wurtzite AlN(0001) thin-film capacitor with its top and bottom Pt(111) electrodes shorted together, 8 cation planes thick, fcc Pt strained to fit the film, single domain, with 1/3 F added for each outermost cation at its top interface, polarized away from the top interface, planes counted from the interface that the polarization points away from by r2SCAN+rVV10 (remark: not checked against measurements; an interface reacted) → layer-resolved density of states at EF for cation layer 7 0.0030 per eV per cation, layer-resolved density of states at EF for cation layer 8 0.0070 per eV per cation
short-circuited MIM structure (insulator: wurtzite ZnO(0001), electrodes: MoSi₂(110)), 8 cation planes thick, tetragonal MoSi2 strained to fit the film, abrupt single-domain model, planes counted from the interface that the polarization points away from by r2SCAN+rVV10 (remark: not checked against measurements; the electrode is strained by up to 5.6%) → layer-resolved density of states at EF for cation layer 7 0.012 per eV per cation, layer-resolved density of states at EF for cation layer 8 0.076 per eV per cation
MFM capacitor at 0 V (ferroelectric: tetragonal P4mm PbTiO₃ (001), both electrodes: Rh (001)), 16 cation planes thick, ending in TiO2 below and PbO above, fcc Rh strained to fit the film, abrupt single-domain model, polarized toward the top interface, planes counted from the interface that the polarization points away from by r2SCAN+rVV10 (remark: not checked against measurements) → layer-resolved density of states at EF for cation layer 7 2.3e-06 per eV per cation, layer-resolved density of states at EF for cation layer 8 6.9e-07 per eV per cation, layer-resolved density of states at EF for cation layer 9 1.9e-06 per eV per cation, layer-resolved density of states at EF for cation layer 10 2.8e-06 per eV per cation, layer-resolved density of states at EF for cation layer 11 3.8e-05 per eV per cation, layer-resolved density of states at EF for cation layer 12 6e-05 per eV per cation
wurtzite ZnO(0001) thin-film capacitor with its top and bottom Ag(111) electrodes shorted together, 8 cation planes thick, fcc Ag strained to fit the film, abrupt single-domain model, planes counted from the interface that the polarization points away from by r2SCAN+rVV10 (remark: not checked against measurements) → layer-resolved density of states at EF for cation layer 7 0.0068 per eV per cation, layer-resolved density of states at EF for cation layer 8 0.057 per eV per cation
CoAl(001)/PbTiO₃(001)/CoAl(001) capacitor (P4mm film, Co-terminated electrodes) under short-circuit boundary conditions, 16 cation planes thick, ending in TiO2 below and PbO above, CsCl-type CoAl strained to fit the film, abrupt single-domain model, polarized away from the top interface, planes counted from the interface that the polarization points away from by r2SCAN+rVV10 (remark: not checked against measurements) → layer-resolved density of states at EF for cation layer 7 6e-05 per eV per cation, layer-resolved density of states at EF for cation layer 8 0.0011 per eV per cation, layer-resolved density of states at EF for cation layer 9 0.00039 per eV per cation, layer-resolved density of states at EF for cation layer 10 0.034 per eV per cation, layer-resolved density of states at EF for cation layer 11 0.0018 per eV per cation, layer-resolved density of states at EF for cation layer 12 0.20 per eV per cation
(001)-oriented polar orthorhombic HfO₂ (space group Pca2_1) between short-circuited (110)-oriented tungsten electrodes, 8 cation planes thick, bcc W strained to fit the film, abrupt single-domain model, polarization counted from cubic fluorite, with 1/2 O removed and 1/2 N added for each outermost cation at its top interface, polarized toward the top interface, planes counted from the interface that the polarization points away from by r2SCAN+rVV10 (remark: not checked against measurements) → layer-resolved density of states at EF for cation layer 7 0.015 per eV per cation, layer-resolved density of states at EF for cation layer 8 0.16 per eV per cation
(001)-oriented polar orthorhombic HfO₂ (space group Pca2_1) between short-circuited (110)-oriented molybdenum electrodes, 8 cation planes thick, bcc Mo strained to fit the film, abrupt single-domain model, polarization counted from cubic fluorite, with 1 O removed for each outermost cation at its top interface, polarized away from the top interface, planes counted from the interface that the polarization points away from by r2SCAN+rVV10 (remark: not checked against measurements) → layer-resolved density of states at EF for cation layer 7 0.0075 per eV per cation, layer-resolved density of states at EF for cation layer 8 0.21 per eV per cation
wurtzite-type AlN(0001) capacitor with Ti-terminated TiN(111) electrodes at zero bias, 8 cation planes thick, rock-salt TiN strained to fit the film, abrupt single-domain model, with 1 N added for each outermost cation at its top interface, polarized away from the top interface, planes counted from the interface that the polarization points away from by r2SCAN+rVV10 (remark: not checked against measurements; an electrode reconstructed) → layer-resolved density of states at EF for cation layer 7 0.00043 per eV per cation, layer-resolved density of states at EF for cation layer 8 0.00055 per eV per cation
a shorted capacitor of wurtzite Al0.67Sc0.33N (0001) between Ti-ended TiN(111) electrodes, 8 cation planes thick, ordered alloy with zigzag chains of the rarer cation, rock-salt TiN strained to fit the film, single domain, with Si in place of all the outermost cations at its top interface, polarized toward the top interface, planes counted from the interface that the polarization points away from by r2SCAN+rVV10 (remark: not checked against measurements; the electrode is strained by up to 5.6%) → layer-resolved density of states at EF for cation layer 7 0.0048 per eV per cation, layer-resolved density of states at EF for cation layer 8 0.020 per eV per cation
Ag(001) top electrode / P4mm PbTiO₃(001) / SrO-terminated SrRuO₃(001) bottom electrode stack under short-circuit conditions, 17 cation planes thick, ending in TiO2, cubic perovskite SrRuO3 and fcc Ag strained to fit the film, abrupt single-domain model, polarized away from the top interface, reached by spontaneous reversal from the opposite polarity, planes counted from the interface that the polarization points away from by r2SCAN+rVV10 (remark: not checked against measurements; the top electrode is strained by up to 5.0%) → layer-resolved density of states at EF for cation layer 7 5.5e-06 per eV per cation, layer-resolved density of states at EF for cation layer 8 6.8e-06 per eV per cation, layer-resolved density of states at EF for cation layer 9 1.3e-05 per eV per cation, layer-resolved density of states at EF for cation layer 10 5.8e-05 per eV per cation, layer-resolved density of states at EF for cation layer 11 0.0012 per eV per cation, layer-resolved density of states at EF for cation layer 12 0.00054 per eV per cation
(001)-oriented polar orthorhombic Hf₀.₅Zr₀.₅O₂ (space group Pca2_1) between short-circuited (110)-oriented molybdenum electrodes, 8 cation planes thick, ordered alloy, bcc Mo strained to fit the film, abrupt single-domain model, polarization counted from cubic fluorite, polarized from bottom to top, with one added O atom between cation planes 6 and 7 from the bottom, one per 79 Å², neutral cell, planes counted from the interface that the polarization points away from by r2SCAN+rVV10 (remark: not checked against measurements) → layer-resolved density of states at EF for cation layer 7 0.0069 per eV per cation, layer-resolved density of states at EF for cation layer 8 0.15 per eV per cation